{"formula": "CaMgNi₃O₈", "sg": "No. 8", "xc": "vdW-DF-cx", "remark": "doubtful: it includes the strain energy of another functional's geometry", "energy relative to the composition-weighted average of Ca₂Ni₃O₈ and Mg₂Ni₃O₈ in their C2/m forms [meV per atom]": 13.77}